Crystal, Symmetry, Case, Theory, Remark, Result
Co6Ni2AgAl6, Fmmm, -, PBEsol+DMFT, -, maximum PM-phase persistent d-shell moment 0.541 μB; highest instantaneous on-site magnetic moment of the d electrons 1.478 μB; quasiparticle mass enhancement 1/Z 1.965
Ti5In4Ge, P4/mmm, -, WC, doubtful: it includes the strain energy of another functional's geometry, ΔH_f -0.3 eV per atom
CdCrF6, R-3, on the lattice of CdMoF6, r2SCAN, -, total magnetic moment per atom 0.2 μB/atom
Ca2LuPd7P3, I-4m2, -, PBEsol, without LO-TO splitting, top zone-centre optical mode 383 cm⁻¹